cubic spinel CoFe₂O₄ by r2SCAN+U -> mean phonon frequency (Co) 210 cm-1, mean phonon frequency (Fe) 247 cm-1, mean phonon frequency (O) 441 cm-1
BRh₃Zr (space group No. 221) by r2SCAN meta-GGA -> mean phonon frequency (Zr) 137 cm-1, mean phonon frequency (Rh) 148 cm-1, mean phonon frequency (B) 592 cm-1
CaO₂Zn (space group No. 62) by r2SCAN meta-GGA -> mean phonon frequency (Ca) 230 cm-1, mean phonon frequency (Zn) 179 cm-1, mean phonon frequency (O) 382 cm-1
CaFe₂P₂ (space group No. 139) by r2SCAN meta-GGA -> mean phonon frequency (Ca) 153 cm-1, mean phonon frequency (Fe) 222 cm-1, mean phonon frequency (P) 280 cm-1
BiCaO₆Sb (space group No. 163) by r2SCAN meta-GGA -> mean phonon frequency (Ca) 196 cm-1, mean phonon frequency (Bi) 157 cm-1, mean phonon frequency (Sb) 231 cm-1, mean phonon frequency (O) 438 cm-1
Mn₃O₈Pt (space group No. 166) by r2SCAN+U+rVV10 -> mean phonon frequency (Mn) 328 cm-1, mean phonon frequency (Pt) 198 cm-1, mean phonon frequency (O) 501 cm-1
fangite (AsS₄Tl₃) by r2SCAN+rVV10 -> mean phonon frequency (Tl) 44 cm-1, mean phonon frequency (As) 219 cm-1, mean phonon frequency (S) 204 cm-1
Mg2Ni3O8 (space group C2/m) by r2SCAN+U -> mean phonon frequency (Mg) 299 cm-1, mean phonon frequency (Ni) 378 cm-1, mean phonon frequency (O) 503 cm-1